C4 Si1 Ta2 V1 (space group P3m1), with the lattice vectors of Ta2NbSiC4 by SCAN -> density of states within about 0.2 eV of the Fermi energy 0.537 states/eV per atom
Al2 Cd1 Cl8 Zn1 (space group P1) by r2SCAN+D3(BJ) -> E_f -1.56 eV atom⁻¹
cubic Laves phase ZrCo2, uniaxial [001] strain of +1.6%, laterally clamped by LDA -> density of states within about 0.2 eV of the Fermi energy 1.203 states/eV per atom, E_strained − E_unstrained 3.306 meV atom⁻¹, uniaxial stress (+ tensile, − compressive) 5.038 GPa
Al1 Ga1 Sn1 Y1 (space group Pmmm) by LDA -> mean magnitude of the group velocity on the Fermi surface 6.879 10⁵ m/s
Co3 Mn4 Pt1 (space group Im-3m) by HISS -> computed VBM–CBM gap 0.00 eV
O8 Si1 Sn6 (space group F-43m), strained +1.12% in shear between [110] and [001] by DD-r2SCANH+SOC -> computed min. direct gap 3.313 eV
I1 Li1 Ni2 O6 (space group R3) by SevenNet-0 (machine-learned potential) -> bulk modulus 75 GPa
Ca1 Ru1 Si2 Zn1 (space group I-4m2) by PBEsol -> elastic modulus C33 193.9 GPa, elastic modulus C44 67.92 GPa, ν (Hill average) 0.291, polycrystalline longitudinal sound velocity 5.976 km s⁻¹, polycrystalline transverse sound velocity 3.244 km s⁻¹, Debye temperature derived from elastic moduli 423.3 K
Ca1 Rh1 Sn1 (space group P4/nmm) by PBEsol -> elastic modulus C33 98.11 GPa, elastic modulus C44 19.65 GPa, ν (Hill average) 0.299, polycrystalline longitudinal sound velocity 4.053 km s⁻¹, polycrystalline transverse sound velocity 2.169 km s⁻¹, Debye temperature derived from elastic moduli 255.2 K
Al2 Ga1 N3 (space group Immm), +0.75% biaxial strain parallel to (010) by r2SCAN -> cell length a 2.922 Å, lattice constant b 4.076 Å, unit-cell edge length c 8.771 Å, theoretical density 5.269 g/cm3, mean NN distance 2.030 Å, minimum distance from Ga to its nearest neighbors 2.038 Å
Cr1 Nb1 (space group Pm-3m) by LDA -> density of states within about 0.2 eV of the Fermi energy 0.785 states/eV per atom, mean magnitude of the group velocity on the Fermi surface 5.957 10⁵ m/s
C2 Mg1 Mn1 O6 (space group R-3), -0.5% biaxial strain parallel to (10-10) by HSE06 -> magnetization M 0.50 μB/atom